Task: estimate the HSE06 result for the point defect Ag_{Si} in zircon-type ZrSiO₄ (remark: less sure for a partly filled d or f shell; the host's gap may be too narrow).
Answer: ε(2-/3-) − Ev 4.00 eV and Ec − ε(2-/3-) 2.46 eV